Simulation summary

mBEEF gives Mg4Ce2PtCu intermetallic (#6) a largest spin moment on one atom of 1.027 μB. HSE06 gives a (100) slab of BaCoAuP (barium cobalt gold phosphide) (#129) (thickness t = 3.8 Å) (remark: doubtful: a missing or small moment may come from starting with too little spin, or none) a largest spin moment on one atom of 0.000 μB. AM05 gives a Cl dopant on an O site (Cl_{O}) (site 2 of 3) in La2WO6 (lanthanum tungsten oxide) (#14) (4.17% Cl-doped) (remark: doubtful: differences from other cells or methods may come from unequal k-meshes, smearings or other settings) a largest spin moment on one atom of 0.507 μB. PBEsol predicts that a Rh dopant on a Be site (Rh_{Be}) in β-BeO (substitution level 1/16) (remark: doubtful: two programs disagree under PBEsol) has a largest spin moment on one atom of 2.026 μB.